First-principles data

## Fe2Te3 (ferric telluride) (R-3)
MACE-MPA-0 (machine-learned potential) results
remark: without LO-TO splitting
highest zone-center phonon frequency: 202 cm⁻¹